Simulation summary

We ran optB88-vdW on vanadium at the Ta position in TaNi3 [P6_3/mmc, hexagonal] (1 out of 6) and found that its density of states within about 0.4 eV of the Fermi level is 0.609 states/eV per atom.
When Al substituting for Fe (site 2 of 5) in Fe5Co2Ni [R3m] (1 in 20) is calculated with r2SCAN+rVV10, the density of states within about 0.4 eV of the Fermi level is 0.637 states/eV per atom, the spin polarisation near the Fermi level is -54.41 %, the net spin moment of the cell is 70.58 μB and the largest spin moment on one atom is 3.013 μB.
We ran GGA-PBEsol on KTlAu2Te2 [P-3m1] and found that its density of states within about 0.4 eV of the Fermi level is 0.064 states/eV per atom.
When Ag substituting for Pt (site 2 of 2) in La3IrPt2 [C2/m] (1 in 12) is calculated with HSE12s, the density of states within about 0.4 eV of the Fermi level is 0.522 states/eV per atom.
We ran r²SCAN on Mg at the In position in Ca2Zn2In [P4/mbm, tetragonal] (1 out of 6) and found that its density of states within about 0.4 eV of the Fermi level is 0.557 states/eV per atom.
We ran GGA-PBEsol on B substituting for C (site 3 of 5) in Nb2Si3C5 [P3m1] (1 in 20) and found that its density of states within about 0.4 eV of the Fermi level is 0.332 states/eV per atom.
When ScPt3Ga3 [R-3, rhombohedral] is calculated with r²SCAN, the density of states within about 0.4 eV of the Fermi level is 0.267 states/eV per atom.
When La at the Sr position in SrCoGa5 [P4/mmm, tetragonal] (1 out of 4) is calculated with GGA-PBEsol, the density of states within about 0.4 eV of the Fermi level is 0.393 states/eV per atom.
When Mg at the Ti position in TiCoNi2Al4 [P4/mmm, tetragonal] (1 out of 4) is calculated with r2SCAN+SOC, the density of states within about 0.4 eV of the Fermi level is 0.499 states/eV per atom.
We ran GGA-PBEsol on ZrTiSi2Te2 [P4mm, tetragonal] and found that its density of states within about 0.4 eV of the Fermi level is 0.280 states/eV per atom, its shear modulus (Hill average) is 61.51 GPa, its Young's modulus (Hill average) is 147.4 GPa, its elastic constant C11 is 208.9 GPa, its elastic constant C12 is 56.41 GPa and its elastic constant C13 is 58.13 GPa.
When Ni at the Ti position in C54 titanium disilicide (1 out of 12) is calculated with HSE, the density of states within about 0.4 eV of the Fermi level is 0.271 states/eV per atom.
We ran GGA-PBEsol on As substituting for Pt in L10 NiPt [P4/mmm] (1 in 16) and found that its density of states within about 0.4 eV of the Fermi level is 1.502 states/eV per atom, its spin polarisation near the Fermi level is -29.51 %, its net spin moment of the cell is 13.27 μB and its largest spin moment on one atom is 0.643 μB.
We ran r2SCAN+SOC on Ba2CaLaTe4 [P2/m, monoclinic] and found that its density of states within about 0.4 eV of the Fermi level is 0.357 states/eV per atom.
When Bi at the Sb position in Zr6PtSb2 [P31m, trigonal] (1 out of 12) is calculated with optB88-vdW, the density of states within about 0.4 eV of the Fermi level is 0.772 states/eV per atom.
We ran SG4 on CaMgAu2 [P4/mmm] and found that its density of states within about 0.4 eV of the Fermi level is 0.400 states/eV per atom.
When Ge at the Al position in V7Al [R-3m, rhombohedral] (1 out of 4) is calculated with r²SCAN, the density of states within about 0.4 eV of the Fermi level is 1.236 states/eV per atom.